crystal, functional, remark, E(-1/-2) - E_VBM [eV], E_CBM - E(-1/-2) [eV], (-1/-2) charge transition level relative to the vacuum level [eV]
free-standing 2H-MoSe2 monolayer with Pd at the Mo site, HSE06, the defect holds the carrier little better than the perfect sheet does; such values missed their lab check, 2.14, -0.16, -3.58